Task: estimate the DFT-r2SCAN result for monoclinic Y<sub>2</sub>TiIr<sub>2</sub> in C2/c, monoclinic.
Answer: L* 75, a* (CIELAB colour) 2, yellowness (b*) 0.00 and C*<sub>ab</sub> 2